Formula & Symmetry & Functional & Mean Hf–neighbor distance (4 nearest neighbors) [angstrom] \\
\hline
ZnZrHf$_{2}$P & Cmc2$_{1}$ & GGA-PBEsol & 2.626 \\